## the reaction TiCpCl* → Ti(Cp)* + Cl* on Si-terminated C49-TiSi2(021) (axes a < c < b)
harmonic transition-state theory on r²SCAN+rVV10//rev-vdW-DF2 results
remark: the same calculation in rev-vdW-DF2 missed its lab check on barriers; the saddle has no imaginary mode on a rigid slab; the surface itself rearranges; the barrier may be far too high, as the path may not begin at the reactant's lowest pose
common logarithm of the rate constant of the back reaction in s⁻¹ per site, at 300 °C and unit coverages: 4.1

## reaction Ru(chd)(CO)3* → Ru(cyclo[CH2CHCHCHCHCH])(CO)3* + H* on Ru(0001) precovered with 10.1 O per nm², 1.59 nm² cell, chd: 1,3-cyclohexadiene
harmonic transition-state theory on RPBE//rev-vdW-DF2 results
common logarithm of the rate constant of the back reaction in s⁻¹ per site, at 300 °C and unit coverages: 5.6
log10 of the probability of reaction per impinging gas molecule at 300 °C, provided the layer does not block it: -22.3

## removal of one Cl from adsorbed cyclopentadienyltitanium trichloride by Al(CH3)2* to give CpTiCl2* and Al(CH3)2Cl* on Al-terminated Al3Ti(110)
harmonic transition-state theory on r²SCAN+rVV10//rev-vdW-DF2 results
remark: the same calculation in rev-vdW-DF2 missed its lab check on barriers; an adsorbate has partly split; may include the slab's own magnetism; further bonds break past the saddle
common logarithm of the rate constant of the back reaction in s⁻¹ per site, at 300 °C and unit coverages: 5.5

## NH* + * → H* + N* on Si-terminated tetragonal MoSi2(112), with * a surface site
harmonic transition-state theory on r²SCAN+rVV10//rev-vdW-DF2 results
remark: the same calculation in rev-vdW-DF2 missed its lab check on barriers; the surface itself rearranges
common logarithm of the rate constant of the back reaction in s⁻¹ per site, at 300 °C and unit coverages: 1.0

## surface reaction Al(CH3)2I_ads → Al(CH3)2_ads + I_ads on single-crystal Mo(110)
harmonic transition-state theory on r²SCAN+rVV10//rev-vdW-DF2 results
remark: the same calculation in rev-vdW-DF2 missed its lab check on barriers; the path may rise further; only an estimate, as no saddle converged; a reactant or product has no intact minimum
common logarithm of the rate constant of the back reaction in s⁻¹ per site, at 300 °C and unit coverages: -8.4

## reaction RhCp(CO)2* + O* → Rh(cyclo[CCHCHCHCH])(CO)2* + OH* on Rh(211)
harmonic transition-state theory on RPBE//rev-vdW-DF2 results
remark: the barrier may be far too high, as the path may not begin at the reactant's lowest pose
common logarithm of the rate constant of the back reaction in s⁻¹ per site, at 300 °C and unit coverages: -2.4

## AlClI* dissociation to AlCl* + I* on the CoAl(110) surface exposing both Al and Co
harmonic transition-state theory on rev-vdW-DF2 results
remark: this method missed its lab check on barriers
common logarithm of the rate constant of the back reaction in s⁻¹ per site, at 300 °C and unit coverages: 9.5

## SiCl3N(C(CH3)(NCH(CH3)2))(CH(CH3)2)* decomposition to SiCl3* and iPr-amd* on NiSi(111) with Ni/Si termination, iPr-amd: N,N'-diisopropylacetamidinate
harmonic transition-state theory on RPBE//rev-vdW-DF2 results
remark: only an estimate, as no saddle converged
common logarithm of the rate constant of the back reaction in s⁻¹ per site, at 300 °C and unit coverages: -15.5
log10 of the reaction probability per gas-surface collision at 300 °C: -30.1

## splitting of CH3* into CH2* and H* on the (111) face of iridium already carrying 7.8 CH3 per square nanometer, 1.03 nm² cell
harmonic transition-state theory on rev-vdW-DF2 results
remark: this method missed its lab check on clean surfaces' barriers; the layer rearranges into a higher form than its reference, and a lower one may exist; an adsorbed state may be short-lived
common logarithm of the rate constant of the back reaction in s⁻¹ per site, at 300 °C and unit coverages: 10.4

## the reaction TiI2* + H* → TiI* + HI* on Al-terminated γ-TiAl(110)
harmonic transition-state theory on RPBE//rev-vdW-DF2 results
remark: only an estimate, as no saddle converged
common logarithm of the rate constant of the back reaction in s⁻¹ per site, at 300 °C and unit coverages: 13.0

## reaction Al(CH3CH(CH2)CH3)* + H* → Al* + CH3CH(CH3)CH3* on Al-terminated θ-CuAl2(001)
harmonic transition-state theory on r²SCAN+rVV10//rev-vdW-DF2 results
remark: the same calculation in rev-vdW-DF2 missed its lab check on barriers
common logarithm of the rate constant of the back reaction in s⁻¹ per site, at 300 °C and unit coverages: -3.5

## Si2H6* + F* → SiH3SiH2* + HF* on Si-terminated TaSi2(10-12)
harmonic transition-state theory on RPBE//rev-vdW-DF2 results
remark: a lower path, on which other bonds change too, may exist; a much lower path may exist
common logarithm of the rate constant of the back reaction in s⁻¹ per site, at 300 °C and unit coverages: 1.1

## surface reaction CH3C(CH2)OH_ads → CH3C(CH)OH_ads + H_ads on single-crystal Cu(111)
harmonic transition-state theory on RPBE//rev-vdW-DF2 results
common logarithm of the rate constant of the back reaction in s⁻¹ per site, at 300 °C and unit coverages: 6.2
log10 of the reaction probability per gas-surface collision at 300 °C: -16.1

## reaction Mo((CH3)3CN)(NH)* → Mo((CH3)3CNH)N* on Mo/N-terminated β-Mo2N(001)
harmonic transition-state theory on RPBE//rev-vdW-DF2 results
log10 of the reverse rate coefficient in s⁻¹ at 300 °C: -6.5

## NH3* + F* → NH2* + HF* on Al-terminated Al3Ta(110)
harmonic transition-state theory on rev-vdW-DF2 results
remark: this method missed its lab check on barriers
common logarithm of the rate constant of the back reaction in s⁻¹ per site, at 300 °C and unit coverages: 8.9

## the reaction Ir(CH2CHCH2)2(CH2CHCH)* → Ir(CH2CHCH2)2* + CH2CHCH* on Al/Ir-terminated IrAl(110)
harmonic transition-state theory on rev-vdW-DF2 results
remark: this method missed its lab check on barriers; a bond is so stretched that an adsorbate may be little more than its pieces
common logarithm of the rate constant of the back reaction in s⁻¹ per site, at 300 °C and unit coverages: 7.7